Calculated properties

r2SCAN predicts that Ba2CuAg (Pmc2_1) has an ε2 at 0.5 eV excluding the intraband (Drude) term of 55, an ε2 at 0.75 eV excluding the intraband (Drude) term of 38, an ε2 at 1 eV excluding the intraband (Drude) term of 32, an ε2 at 1.25 eV excluding the intraband (Drude) term of 23, an ε2 at 1.5 eV excluding the intraband (Drude) term of 18 and an ε2 at 2 eV excluding the intraband (Drude) term of 11.

r2SCAN predicts that La8RhAg2 (C2/m) has a worst-axis resistivity scaling figure of merit ρ0 × λ of 34.2 ×10⁻¹⁶ Ω m².

HSE06 gives CuCdF4 (I4/mcm) a maximum absolute local magnetic moment on Cu (atomic-sphere integration) of 0.81 μB.

r2SCAN predicts that Sc6FeIn2 (P-62m) has a mean Bader effective charge QB of Sc of 1.29 e, a mean Bader effective charge QB of Fe of -3.22 e and a mean Bader effective charge QB of In of -2.26 e.